| Compound | Space group | Method | Result |
|---|---|---|---|
| Tl2CeNp2Se6 | C2/m | r²SCAN+rVV10 | magnetisation 0.26 T |
| KRhP<sub>4</sub>O<sub>12</sub> | #12 | r²SCAN shifted to the HSE06 gap | refractive index at long wavelengths 1.60; electronic permittivity 2.58; refractive index at 589 nm 1.62; birefringence at long wavelengths 0.054; birefringence at 589 nm 0.063; Abbe number 44 |